[DFT (PBEsol)] Na2H4InO4Cl in P4/nmm: frequency of the lowest Γ-point optical mode (negative values denote imaginary frequencies) = 53.64 1/cm, ⟨ε∞⟩ = 2.611, direction-averaged n(0) = 1.616, birefringence (ne − no) = -0.027
[DFT (PBEsol)] Ta2CrZn in P4/mmm: frequency of the lowest Γ-point optical mode (negative values denote imaginary frequencies) = 93.77 1/cm
[DFT (PBEsol)] W2CrMo in P4/mmm: frequency of the lowest Γ-point optical mode (negative values denote imaginary frequencies) = 125.0 1/cm
[PET-MAD-S 1.6 (machine-learned potential)] Sc4AsSb2Bi in P2/m: frequency of the lowest Γ-point optical mode (negative values denote imaginary frequencies) = 58.33 1/cm
[MACE-MPA-0 (machine-learned potential)] Na5AuAs2 in R-3m: frequency of the lowest Γ-point optical mode (negative values denote imaginary frequencies) = 52.38 1/cm
[DFT (PBEsol)] Hf4FeZn in P4/mmm: frequency of the lowest Γ-point optical mode (negative values denote imaginary frequencies) = 56.91 1/cm
[MACE-MPA-0 (machine-learned potential)] Co4Fe in R-3m: frequency of the lowest Γ-point optical mode (negative values denote imaginary frequencies) = 68.76 1/cm
[vdW-DF2] CrRh2S4 in Fd-3m: frequency of the lowest Γ-point optical mode (negative values denote imaginary frequencies) = 73.17 1/cm
[PET-OMat-S (machine-learned potential)] Ti2MoAl3 in Cmmm: frequency of the lowest Γ-point optical mode (negative values denote imaginary frequencies) = 183.8 1/cm
[GFN1-xTB (tight binding)] RuIr8 in I4/mmm: frequency of the lowest Γ-point optical mode (negative values denote imaginary frequencies) = 38.87 1/cm
[hybrid DFT (HSE06)] Hf6ZnBi2 in P-62m: frequency of the lowest Γ-point optical mode (negative values denote imaginary frequencies) = 76.57 1/cm
[r2SCAN+D3(BJ)] C8H2I4O4 in C2/m: frequency of the lowest Γ-point optical mode (negative values denote imaginary frequencies) = 24.91 1/cm